Calculations on PmK3Sb2Te6 (#12) with r2SCAN+rVV10 yield an n-type DOS effective mass of 1.0 m₀, an effective density of states in the conduction band at 300 K of 2.6e+19 per cm³, a splitting between the lowest and second-lowest conduction bands of 0.27 eV, a mh of 0.69 m₀, a density of states effective mass of holes of 3.6 m₀ and an effective DOS Nv (T = 300 K) of 1.7e+20 per cm³. With r2SCAN+rVV10, we obtain for TcTlCsBr6 (#5) an n-type DOS effective mass of 12 m₀, an effective density of states in the conduction band at 300 K of 1e+21 per cm³, an energy offset of the next same-spin conduction band of 0.01 eV, a mh of 14 m₀, a density of states effective mass of holes of 11 m₀ and an effective DOS Nv (T = 300 K) of 9.1e+20 per cm³. Calculations on AlBiO3 (#54) with DFT-r2SCAN yield an n-type DOS effective mass of 0.39 m₀, an effective density of states in the conduction band at 300 K of 6.2e+18 per cm³, a splitting between the lowest and second-lowest conduction bands of 1.51 eV, a mh of 1.3 m₀, a density of states effective mass of holes of 2.0 m₀ and an effective DOS Nv (T = 300 K) of 7.2e+19 per cm³. With r2SCAN+rVV10, we obtain for Bi2PdBa3 (#62) an n-type DOS effective mass of 0.66 m₀, an effective density of states in the conduction band at 300 K of 1.3e+19 per cm³, a splitting between the lowest and second-lowest conduction bands of 0.00 eV, a mh of 0.50 m₀, a density of states effective mass of holes of 1.7 m₀ and an effective DOS Nv (T = 300 K) of 5.6e+19 per cm³. With r2SCAN+rVV10, we obtain for HgICl2 (P-1) an n-type DOS effective mass of 2.2 m₀, an effective density of states in the conduction band at 300 K of 7.9e+19 per cm³, a splitting between the lowest and second-lowest conduction bands of 1.90 eV, a mh of 0.10 m₀, a density of states effective mass of holes of 2.4 m₀ and an effective DOS Nv (T = 300 K) of 9.3e+19 per cm³. With DFT-r2SCAN, we obtain for Th2NaK3O6 (#15) an n-type DOS effective mass of 0.49 m₀, an effective density of states in the conduction band at 300 K of 8.7e+18 per cm³, a splitting between the lowest and second-lowest conduction bands of 0.66 eV, a mh of 6.1 m₀, a density of states effective mass of holes of 8.6 m₀ and an effective DOS Nv (T = 300 K) of 6.3e+20 per cm³. With r2SCAN+rVV10, we obtain for C10H13NO3 (P-1) an n-type DOS effective mass of 6.7 m₀, an effective density of states in the conduction band at 300 K of 4.4e+20 per cm³, a splitting between the lowest and second-lowest conduction bands of 0.08 eV, a mh of 4.0 m₀, a density of states effective mass of holes of 4.6 m₀ and an effective DOS Nv (T = 300 K) of 2.4e+20 per cm³. Calculations on FePoBr6 (#2) with r2SCAN+U+rVV10 yield an n-type DOS effective mass of 2.3 m₀, an effective density of states in the conduction band at 300 K of 8.7e+19 per cm³, an energy offset of the next same-spin conduction band of 0.01 eV, a mh of 4.9 m₀, a density of states effective mass of holes of 4.3 m₀ and an effective DOS Nv (T = 300 K) of 2.2e+20 per cm³. Calculations on Rb2VCl4F (P4/mmm) with r2SCAN+U+rVV10 yield an n-type DOS effective mass of 20 m₀, an effective density of states in the conduction band at 300 K of 2.3e+21 per cm³, an energy offset of the next same-spin conduction band of 1.26 eV, a mh of 18 m₀, a density of states effective mass of holes of 12 m₀ and an effective DOS Nv (T = 300 K) of 1.1e+21 per cm³. With DFT-r2SCAN, we obtain for YbBa2SbO6 (#225) an n-type DOS effective mass of 5.0 m₀, an effective density of states in the conduction band at 300 K of 2.8e+20 per cm³, an energy offset of the next same-spin conduction band of 3.75 eV, a separation between Ec↑ and Ec↓ of 3.21 eV, a mh of 3.2 m₀ and a density of states effective mass of holes of 4.5 m₀. Calculations on N2H8TiF6 (#164) with r2SCAN+rVV10 yield an n-type DOS effective mass of 26 m₀, an effective density of states in the conduction band at 300 K of 3.3e+21 per cm³, a splitting between the lowest and second-lowest conduction bands of 0.00 eV, a mh of 14 m₀, a density of states effective mass of holes of 23 m₀ and an effective DOS Nv (T = 300 K) of 2.8e+21 per cm³. With r2SCAN+rVV10, we obtain for C13H13BrF3NO5 (#2) an n-type DOS effective mass of 7.8 m₀, an effective density of states in the conduction band at 300 K of 5.4e+20 per cm³, a splitting between the lowest and second-lowest conduction bands of 0.01 eV, a mh of 21 m₀, a density of states effective mass of holes of 10 m₀ and an effective DOS Nv (T = 300 K) of 8.5e+20 per cm³. With r2SCAN+rVV10, we obtain for SrSe3 (#7) an n-type DOS effective mass of 1.2 m₀, an effective density of states in the conduction band at 300 K of 3.2e+19 per cm³, a splitting between the lowest and second-lowest conduction bands of 0.10 eV, a mh of 0.44 m₀, a density of states effective mass of holes of 0.62 m₀ and an effective DOS Nv (T = 300 K) of 1.2e+19 per cm³. Calculations on Ni2NaRb2F7 (#139) with r2SCAN+U yield an n-type DOS effective mass of 8.1 m₀, an effective density of states in the conduction band at 300 K of 5.7e+20 per cm³, an energy offset of the next same-spin conduction band of 0.00 eV, a density of states effective mass of holes of 34 m₀, an effective DOS Nv (T = 300 K) of 5.1e+21 per cm³ and a VB1–VB2 splitting in the spin channel of the VBM of 0.00 eV. With DFT-r2SCAN, we obtain for CrAgSe2 (#194) an n-type DOS effective mass of 2.5 m₀, an effective density of states in the conduction band at 300 K of 1e+20 per cm³, an energy offset of the next same-spin conduction band of 0.70 eV, a mh of 0.95 m₀, a density of states effective mass of holes of 1.3 m₀ and an effective DOS Nv (T = 300 K) of 3.9e+19 per cm³. Calculations on ThB2O5 (#15) with DFT-r2SCAN yield an n-type DOS effective mass of 9.3 m₀, an effective density of states in the conduction band at 300 K of 7.1e+20 per cm³, a splitting between the lowest and second-lowest conduction bands of 0.00 eV, a mh of 1.4 m₀, a density of states effective mass of holes of 5.2 m₀ and an effective DOS Nv (T = 300 K) of 3e+20 per cm³. With DFT-r2SCAN, we obtain for K2SnAs2O8 (#147) an n-type DOS effective mass of 0.53 m₀, an effective density of states in the conduction band at 300 K of 9.7e+18 per cm³, a splitting between the lowest and second-lowest conduction bands of 1.97 eV, a mh of 11 m₀, a density of states effective mass of holes of 16 m₀ and an effective DOS Nv (T = 300 K) of 1.6e+21 per cm³. With r2SCAN+rVV10, we obtain for RhMgKCl6 (#149) an n-type DOS effective mass of 9.1 m₀, an effective density of states in the conduction band at 300 K of 6.9e+20 per cm³, a splitting between the lowest and second-lowest conduction bands of 0.05 eV, a mh of 9.8 m₀, a density of states effective mass of holes of 12 m₀ and an effective DOS Nv (T = 300 K) of 1e+21 per cm³. With r2SCAN+U, we obtain for Cr2BiYO6 (#146) an n-type DOS effective mass of 0.45 m₀, an effective density of states in the conduction band at 300 K of 7.5e+18 per cm³, an energy offset of the next same-spin conduction band of 0.84 eV, a separation between Ec↑ and Ec↓ of 0.18 eV, a mh of 4.8 m₀ and a density of states effective mass of holes of 7.1 m₀. Calculations on PdFr2P2 (#63) with r2SCAN+rVV10 yield an n-type DOS effective mass of 1.7 m₀, an effective density of states in the conduction band at 300 K of 5.4e+19 per cm³, a splitting between the lowest and second-lowest conduction bands of 0.44 eV, a mh of 1.1 m₀, a density of states effective mass of holes of 2.1 m₀ and an effective DOS Nv (T = 300 K) of 7.6e+19 per cm³. With DFT-r2SCAN, we obtain for Be3ZnTe4 (#215) an n-type DOS effective mass of 0.33 m₀, an effective density of states in the conduction band at 300 K of 4.8e+18 per cm³, a splitting between the lowest and second-lowest conduction bands of 0.12 eV, a mh of 0.47 m₀, a density of states effective mass of holes of 1.6 m₀ and an effective DOS Nv (T = 300 K) of 4.8e+19 per cm³. Calculations on C10H20Cl2N4Pd (P21/c) with r2SCAN+rVV10 yield an n-type DOS effective mass of 20 m₀, an effective density of states in the conduction band at 300 K of 2.3e+21 per cm³, a splitting between the lowest and second-lowest conduction bands of 0.00 eV, a mh of 5.3 m₀, a density of states effective mass of holes of 4.3 m₀ and an effective DOS Nv (T = 300 K) of 2.2e+20 per cm³. With r2SCAN+U+rVV10, we obtain for Ti2KBr6 (#12) an n-type DOS effective mass of 3.3 m₀, an effective density of states in the conduction band at 300 K of 1.5e+20 per cm³, an energy offset of the next same-spin conduction band of 0.89 eV, a separation between Ec↑ and Ec↓ of 1.70 eV, a mh of 4.1 m₀ and a density of states effective mass of holes of 6.6 m₀. Calculations on CaCuSe2O6 (#15) with DFT-r2SCAN yield an n-type DOS effective mass of 21 m₀, an effective density of states in the conduction band at 300 K of 2.4e+21 per cm³, an energy offset of the next same-spin conduction band of 0.00 eV, a mh of 44 m₀, a density of states effective mass of holes of 15 m₀ and an effective DOS Nv (T = 300 K) of 1.5e+21 per cm³.